First-principles data

Compound	System	Method	Remark	Log10 of the permeability in mol/(m s Pa) (that cell's, dilute gas, 25 °C)	Log10 of the permeability in mol/(m s Pa) (that cell's, dilute gas, 200 °C)	Log10 of the permeability in mol/(m s Pa) (that cell's, dilute gas, 400 °C)	Log10 of the permeability in mol/(m s Pa) (that cell's, dilute gas, 900 °C)
bond-switch-generated a-SiO₂ of normal density	one CO molecule, bottleneck of one cell, ring = 8 Si + 8 O, d(bottleneck center–nearest atom) = 2.01 Å in the unperturbed host, guest–host d_min = 2.48 Å for C···O	transition-state theory on r²SCAN+rVV10	not checked against measurements; the glass is a bond-switching model; uncertain by an order of magnitude or more; a real film may be far more permeable	-31.5	-25.5	-22.4	-19.2